{"formula": "Zr4HfC4O", "sg": "I4/mmm", "xc": "SevenNet-l3i5 (machine-learned potential)", "remark": "without LO-TO splitting", "highest phonon wavenumber at q = 0 (without LO–TO splitting) [1/cm]": 593}
{"formula": "FeKF6", "sg": "R-3", "xc": "PBEsol", "remark": "without LO-TO splitting", "highest phonon wavenumber at q = 0 (without LO–TO splitting) [1/cm]": 674}
{"formula": "CuAuPb2S2F2", "sg": "P-4m2", "xc": "SevenNet-0 (machine-learned potential)", "remark": "without LO-TO splitting", "highest phonon wavenumber at q = 0 (without LO–TO splitting) [1/cm]": 235}
{"formula": "SrPbBi2", "sg": "P4/mmm", "xc": "PET-OMAD-S (machine-learned potential)", "remark": "without LO-TO splitting", "highest phonon wavenumber at q = 0 (without LO–TO splitting) [1/cm]": 118}